{"formula": "INT2, aqueous Si–N bond cleavage of silicon nitride cluster SiF3–NHSi(NH2)3 by F⁻", "case": "3 further explicit waters, etchant at 1 mol/L, associative path; at this point: adduct", "xc": "B3LYP-D4/C-PCM", "Si-N distance (bond to the leaving group) [Å]": 1.815, "Si-O distance (new bond) [Å]": 2.005, "angle between the new bond and the bond to the leaving group [degrees]": 89}
{"formula": "second intermediate in the aqueous cleavage of the Si-N bond of Si(NH2)2(OH)-N(SiH3)2 (a cluster model of silicon nitride) by HF2⁻ with NH4⁺", "case": "3 further explicit waters, etchant at 1 mol/L, its parts already together, associative path; at this point: adduct", "xc": "B3LYP-D4/C-PCM", "Si-N distance (bond to the leaving group) [Å]": 1.741, "Si-F distance (new bond) [Å]": 1.649, "angle between the new bond and the bond to the leaving group [degrees]": 113}
{"formula": "fifth transition state in the aqueous cleavage of the Si-N bond of Si(NH2)2(OH)-N(SiH3)2 (a cluster model of silicon nitride) by HF2⁻ with NH4⁺", "case": "3 further explicit waters, etchant at 1 mol/L, its parts already together, associative path; at this point: H transfer", "xc": "B3LYP-D4/C-PCM", "Si-N distance (bond to the leaving group) [Å]": 1.946, "magnitude of the imaginary frequency [cm-1]": 1176}
{"formula": "Si(NHSiH3)(NH2)2-NH2 Si3N4 model cluster at the second transition state of its Si-N bond hydrolysis in pure water", "case": "3 further explicit waters, in pure water, associative path; at this point: Si-N breaks", "xc": "B3LYP-D4/C-PCM", "Si-N distance (bond to the leaving group) [Å]": 2.715, "magnitude of the imaginary frequency [cm-1]": 96}